DFT results

- CdPbSSe (space group P3m1, #156): r2SCAN hole mass (harmonic mean over directions) 0.803 m_e
- ordered Cs₀.₅Rb₀.₅S (space group Imm2, #44): LDA hole mass (harmonic mean over directions) 1.731 m_e
- Cl₂I₄K₂Ti (space group C2/m, #12): r²SCAN+D3(BJ)-ATM hole mass (harmonic mean over directions) 0.866 m_e
- ordered LiIn₀.₅Al₀.₅SSe (space group P1, #1): PBEsol hole mass (harmonic mean over directions) 0.655 m_e, shear modulus (Hill average) 16.78 GPa, Young's modulus (Hill average) 44.09 GPa, Poisson's ratio (Hill average) 0.314, longitudinal speed of sound in a polycrystal 4.218 km/s
- GaInN₃Sc (space group P3m1, #156): WC hole mass (harmonic mean over directions) 0.647 m_e
- NaBaAgGeSe4 (space group I-4): PBEsol hole mass (harmonic mean over directions) 1.904 m_e
- Na2MgSiTe4 (space group I-42m): PBEsol hole mass (harmonic mean over directions) 0.611 m_e, shear modulus (Hill average) 9.36 GPa, Young's modulus (Hill average) 24.88 GPa, elastic constant C11 30.16 GPa, elastic constant C12 23.36 GPa
- In₂La₂O₂SSe₃ (space group Pmc2₁, #26): PBEsol hole mass (harmonic mean over directions) 1.451 m_e
- AgO₂S₂VZn (space group C2, #5): PBEsol hole mass (harmonic mean over directions) 0.773 m_e, highest zone-centre vibration of the computed cell 822.4 cm⁻¹, energy of mixing from AgZnVO4 and AgZnVS4 in the I-4 structure -6.147 meV/atom
- ScAuO2 (space group R-3m): r2SCAN hole mass (harmonic mean over directions) 0.414 m_e
- ordered In₀.₄Ga₀.₄Al₀.₂N (space group R3m, #160): r²SCAN+rVV10 hole mass (harmonic mean over directions) 0.374 m_e
- ordered Cs₀.₅Na₀.₅YSe₂ (space group P6̄m2, #187): r2SCAN hole mass (harmonic mean over directions) 0.657 m_e
- Be₃CdS₂Te₂ (space group Pm, #6): GLLB-SC hole mass (harmonic mean over directions) 0.351 m_e
- AsCa₂MgP (space group Cmc2₁, #36): HLE17 hole mass (harmonic mean over directions) 1.818 m_e
- Cd2Mg4SOTe4 (space group C2): AK13 (remark: doubtful) hole mass (harmonic mean over directions) 0.652 m_e
- ordered K₁.₅Na₀.₅Se₂O₅ (space group Pm, #6): SG4 (remark: doubtful) hole mass (harmonic mean over directions) 5.528 m_e